We ran LDA on O3-NaCoO$_{2}$ and found that its average volume per atom is 9.0 Å3/atom. We ran SevenNet-l3i5 (machine-learned potential) on K$_{4}$PbP$_{2}$ (potassium lead phosphide) in R-3m and found that its average volume per atom is 39.5 Å3/atom. When ZrGe$_{2}$SiO$_{8}$ in Cmm2 is calculated with PET-OMat-S (machine-learned potential), the average volume per atom is 10.1 Å3/atom. When PtAl4 in C2/m (at 10 GPa) is calculated with PET-OMAD-S (machine-learned potential), the average volume per atom is 14.1 Å3/atom.